Co3Fe2, (0001)-oriented film, about 10 Å thick ({111} on the underlying cubic axes), with Ru for the outermost Fe by BEEF-vdW -> E_vac − EF 5.43 eV
TmVO4 (space group I41/amd), (110) surface, 5.0 Å film by PBEsol -> E_vac − EF 6.95 eV
tetragonal AuMgCa2 (space group P4/mmm, #123), (110) surface plane, 7.6 Å film by r2SCAN+SOC -> E_vac − EF 2.81 eV
In6GaBi2, (001) film, about 8 Å thick (on the ordered crystal's own axes), with Hg for the outermost In by PBEsol -> E_vac − EF 4.35 eV
orthorhombic MoW2Nb2Ta (space group Amm2, #38), (010) surface plane, 4.5 Å film by HSE06 -> E_vac − EF 4.58 eV
Y6CSe5 (space group C2/m), (010) surface, 11.9 Å film by r2SCAN -> E_vac − EF 2.78 eV
TaWC2, (11-20) film, about 7 Å thick, with Mo for the outermost Ta by HSE06 -> E_vac − EF 4.53 eV
SrZrPt2, (110) film, about 10 Å thick (on the ordered crystal's own axes), with La for the outermost Sr by PBEsol -> E_vac − EF 3.20 eV
γ′-Co3Ti, (311) surface plane, 6.4 Å film by PBEsol -> E_vac − EF 4.29 eV
HfSTe, Lu_Hf (12-fold site) in a sheet, 1 in 12 by PBEsol (remark: doubtful) -> E_vac − EF 5.21 eV
Nb2WMo4 (space group Fmm2), (100) surface, 4.7 Å film by HISS -> E_vac − EF 3.76 eV
kotulskite (PdTe) (space group P63/mmc), (11-20) surface, 12.5 Å film by LDA -> E_vac − EF 4.97 eV
AuBi (space group Fddd), (001) surface, 11.6 Å film by PBEsol -> E_vac − EF 4.50 eV
CuPtSb (space group Cmce), (110) surface, 9.8 Å film by HSE06 -> E_vac − EF 4.55 eV
PtB, (11-20) film, about 9 Å thick, with Pd for the outermost Pt by vdW-DF2 -> E_vac − EF 5.08 eV
monoclinic BiMnCa2O6 (space group C2/m, #12), (010) surface plane, 11.1 Å film by PBEsol (remark: not the ground state; doubtful) -> E_vac − EF 4.89 eV